DFT results

Within revTPSS, CSi3 (C2/m) is found to have a density of states within about 0.4 eV of the Fermi level of 0.144 states/eV per atom.
Ba3Ca (P63/mmc) was studied in DFT-PBE, where its density of states within about 0.4 eV of the Fermi level equals 1.745 states/eV per atom.
A neutral O interstitial in orthorhombic PtSi (Pnma) (32-atom cell) was studied in optB88-vdW, where its density of states within about 0.4 eV of the Fermi level equals 0.214 states/eV per atom.
Si-site Al (AlSi) in Si4GeC3 (P-43m) (site fraction 1/16) was studied in DFT (LDA), where its density of states within about 0.4 eV of the Fermi level equals 0.179 states/eV per atom.
Within rVV10, TiTaRe2 (Fm-3m) is found to have a density of states within about 0.4 eV of the Fermi level of 0.532 states/eV per atom.
Within PW91, a neutral Ga-on-Zr antisite in Zr2Ga (I4/mcm) (24-atom cell) is found to have a density of states within about 0.4 eV of the Fermi level of 0.970 states/eV per atom.
Within DFT-PBEsol, ZnSiP2 (R3m) is found to have a density of states within about 0.4 eV of the Fermi level of 0.161 states/eV per atom.
Within DFT-PBE, Al4HfZrC5 (R3m) is found to have a density of states within about 0.4 eV of the Fermi level of 0.156 states/eV per atom.
Zn substituting for Al (next to 3 Rh) in CoRhAl6 (P-6m2) (1 in 24) was studied in DFT-PBE, where its density of states within about 0.4 eV of the Fermi level equals 0.221 states/eV per atom.
Within GFN1-xTB (tight binding), a neutral interstitial H atom (H_i) in niobium diselenide (P63/mmc) (24-atom supercell) is found to have a density of states within about 0.4 eV of the Fermi level of 0.868 states/eV per atom.
C-site B (BC) (site 2 of 2) in Si2CGe (P3m1) (12.5% B substitution) was studied in DFT-r2SCAN, where its density of states within about 0.4 eV of the Fermi level equals 0.088 states/eV per atom.
C-site Cl (ClC) (next to 4 Ti and 2 W) in WTi5C6 (P-1) (site fraction 1/18) was studied in DFT (LDA), where its density of states within about 0.4 eV of the Fermi level equals 0.270 states/eV per atom.
Pt-site Pd (PdPt) in CoPtAl2 (P4/mmm) (25% Pd substitution) was studied in DFT-PBEsol, where its density of states within about 0.4 eV of the Fermi level equals 0.448 states/eV per atom, its spin polarisation near the Fermi level equals 3.71 %, its net spin moment of the cell equals 2.737 μB and its largest spin moment on one atom equals 0.716 μB.
Within DFT-PBE, N-site S (SN) in tantalum nitride (P63/mmc) (25% S substitution) is found to have a density of states within about 0.4 eV of the Fermi level of 0.333 states/eV per atom.
Within DFT-r2SCAN, substitutional Sn (SnIn) in hcp indium (site fraction 1/36) is found to have a density of states within about 0.4 eV of the Fermi level of 0.436 states/eV per atom.
Within DFT-PBE, a neutral vacant N site (VN) (next to 4 Hf and 2 Zr) in HfZrN2 (P4/mmm) (32-atom simulation cell, -0.8% equibiaxial strain parallel to (001)) is found to have a density of states within about 0.4 eV of the Fermi level of 0.326 states/eV per atom.
Within BLYP, PtPdSi (P31m) is found to have a density of states within about 0.4 eV of the Fermi level of 0.203 states/eV per atom.
Within DFT-PBEsol, Ga3Al2AsSb4 (Cm) (remark: doubtful) is found to have a density of states within about 0.4 eV of the Fermi level of 0.033 states/eV per atom.
Within RPBE, a 2D form of TiSnSe4 is found to have a density of states within about 0.4 eV of the Fermi level of 0.268 states/eV per atom.
Within DFT-PBE, Cu substituting for Ni (site 2 of 2) in Ru3IrNi2Al6 (P4mm) (1 in 4) (remark: doubtful: the average over energy may be far from the value at the Fermi level itself, and can even change the other way) is found to have a density of states within about 0.4 eV of the Fermi level of 0.359 states/eV per atom.
A neutral C vacancy (next to 1 Ge and 3 Si) in Ge3Si2C (Cm) (36-atom cell) was studied in GFN1-xTB (tight binding), where its density of states within about 0.4 eV of the Fermi level equals 0.189 states/eV per atom.
HfNi4As2 (P42/mnm) was studied in DFT-r2SCAN, where its density of states within about 0.4 eV of the Fermi level equals 0.676 states/eV per atom.
Within DFT (LDA), W2NbCrN4 (P3m1) is found to have a density of states within about 0.4 eV of the Fermi level of 0.472 states/eV per atom.
Within DFT-r2SCAN, a neutral vacant Nb site (VNb) in niobium monoxide (Pm-3m) (24-atom supercell) is found to have a density of states within about 0.4 eV of the Fermi level of 0.336 states/eV per atom.